r2SCAN+SOC predicts that the (100) facet of Ti6MoCu (I4/mmm) (10.7 Å slab) (remark: doubtful: it includes the strain energy of another functional's geometry) has a surface energy of 1.92 J/m². HISS predicts that a (10-10) film of RuCoCu (about 9 Å thick, with Ni for the outermost Cu) (remark: doubtful) has a work function of 4.29 eV. vdW-DF-cx predicts that Si incorporated on the As sublattice (next to 3 Ga and 1 In) in InGa3As3Sb (P3m1) (1/12 substitution) has a calculated gap between filled and empty levels of 0.000 eV. r²SCAN gives Ta2Nb4As3P3 (C2) a lattice constant a of 4.799 Å, a lattice constant b of 11.59 Å and a lattice constant c of 7.560 Å. PBEsol predicts that Ti3TaNb2Ge4 (Amm2) has a formation energy of -0.64 eV per atom. r2SCAN+SOC predicts that a neutral La vacancy (13-fold site) in MgLa2Y (C2/m) (relative to the pure elements, supercell of 32 atoms) (remark: doubtful: it includes the strain energy of another functional's geometry) has a formation energy of 1.90 eV. r²SCAN predicts that the neutral Te self-interstitial in MgCd5Te6 (R3) (relative to the pure elements, supercell of 24 atoms) has a formation energy of 1.59 eV. r²SCAN gives the (001) facet of KTlCl4 (I4_1/a) (7.5 Å slab) a surface energy of 0.11 J/m². r²SCAN gives Cd incorporated on the Ag sublattice in AgInSn2 (P4/mmm) (1/9 substitution) (remark: doubtful: the k-mesh, or the interpolation on it, may be too coarse) a lattice constant a of 3.342 Å, a lattice constant c of 8.818 Å and a change in volume per atom of 0.431 %. PBEsol predicts that SiC3N4 (Pm) has a mean electron effective mass of 0.75 electron masses. r²SCAN gives the (100) facet of NiFe (P4/nmm) (6.1 Å slab) a net magnetic moment of 1.84 μB per atom. HSEsol gives Mo3WCr9 (R3m) a calculated band gap of 0.00 eV. GAM gives the neutral Cl self-interstitial in RbCrCl3 (P-1) (30-site supercell) (remark: not the ground state; doubtful) a calculated widest gap near the Fermi level of 0.779 eV. BEEF-vdW gives the (100) facet of Au8Ga3Sn2 (C2/m) (13.4 Å slab) (remark: doubtful) a density of states within about 0.2 eV of the Fermi level of 0.407 states/eV per atom. TPSS gives LiNbO3-type MgTiO3 (R3c) a calculated widest gap near the Fermi level of 3.603 eV and a calculated gap between filled and empty levels of 3.603 eV. As measured, MgTiO3 (R-3) has a band gap of 3.7 eV (298 K). PBEsol predicts that the (110) facet of Fe5Pt2PdNi2 (Pmmm) (4.3 Å slab) has a surface energy of 2.13 J/m². PBEsol predicts that a neutral N vacancy in Sc8C3N (R-3m) (48-atom cell) has a density of states within about 0.4 eV of the Fermi level of 0.777 states/eV per atom. r²SCAN predicts that Se incorporated on the S sublattice (next to 1 Ag, 1 Sc and 2 Sn) in ScAgSnS4 (Imma) (1/16 substitution) has a substitution energy of 0.24 eV. HSE12s predicts that Hf2Si (I4/mcm) has a density of states within about 0.4 eV of the Fermi level of 0.318 states/eV per atom. TM predicts that Sb incorporated on the S sublattice (site 2 of 3) in In2S3 (P1) (1/21 substitution) has a net spin moment of the cell of 0.998 μB and a largest spin moment on one atom of 0.182 μB. r²SCAN predicts that PbGe2Se3 (Cmcm) has a density of states within about 0.4 eV of the Fermi level of 0.103 states/eV per atom. PBEsol gives LaRu2GeSi (I4mm) a density of states within about 0.4 eV of the Fermi level of 0.503 states/eV per atom. HSE06 gives the (010) facet of Pd2SnP (Pnma) (9.2 Å slab) (remark: doubtful: it includes the strain energy of another functional's geometry) a surface energy of 1.01 J/m². PBEsol gives Ca3YHf2As6 (C2/m) a bulk modulus of 72 GPa.